Computed values

Compound	Symmetry	System	Functional	Remark	Result
diamond cubic elemental silicon	-	In–B defect pair (In_{Si}–B_{Si}), charge -1, spin 1/2, about C3v symmetry, nucleus: Si with 3 Si at 2.32 to 2.35 Å and 1 In at 2.56 Å, 4.19 Å from the atom with the most spin, mean of 3 alike	DD-PBE0 on HSE06 geometries	-	∫(ρ↑ − ρ↓) dV over the atom's Voronoi cell 0.022 electrons
beta-trisilicon tetranitride	P6₃/m	C on the Si site (C_{Si}), charge -1, spin 1/2, about C1 symmetry, nucleus: Si with 4 N at 1.73 to 1.75 Å, 2.71 Å from the atom with the most spin	PBEsol on HSE06 geometries	this charge is never the stable one	∫(ρ↑ − ρ↓) dV over the atom's Voronoi cell 0.019 electrons
4H-SiC	P63mc	F on C's site next to a vacancy of Si, 4H polytype, charge +1, spin 1, on the hexagonal site of Si and the quasi-cubic site of C, about Cs symmetry, nucleus: Si with 4 C at 1.83 to 1.90 Å, 1.83 Å from the atom with the most spin, mean of 2 alike, the lower in isotropic coupling's size of 2 such	PBEsol on HSE06 geometries	-	∫(ρ↑ − ρ↓) dV over the atom's Voronoi cell 0.016 electrons
monoclinic hafnium(IV) oxide	-	Ta interstitial (Taᵢ), charge -2, spin 1/2, about C1 symmetry, nucleus: Hf with 7 O at 2.11 to 2.27 Å, 3.23 Å from the atom with the most spin	DFT-HSE06	this charge is never the stable one	∫(ρ↑ − ρ↓) dV over the atom's Voronoi cell 0.093 electrons; N_s↑ − N_s↓ in the atom's PAW sphere 0.001 electrons; PAW-sphere p spin population of the atom 0.002 electrons; d contribution to the site's PAW-sphere spin magnetisation 0.070 electrons
α-quartz SiO2	P3221	interstitial F, charge 0, spin 1/2, about C1 symmetry, nucleus: Si with 4 O at 1.61 to 1.62 Å, 6.52 Å from the atom with the most spin	DFT-HSE06	-	∫(ρ↑ − ρ↓) dV over the atom's Voronoi cell 0.000 electrons